First-principles data

Formula; Space group; Case; Functional; Result
LuLaRu6Si4; P6/mmm; at 4.5 GPa; PBE; volume 16.1 Å³/atom
Cu2FCl; P4/mmm; -; PET-MAD-S 1.6 (machine-learned potential); energy of formation -0.68 eV/atom
TaW; R-3m; -; PBE; volume 17.1 Å³/atom
PbTiN2; R-3m; P = 8 GPa; PBEsol; density of states within about 0.2 eV of the Fermi level 0.149 states/eV per atom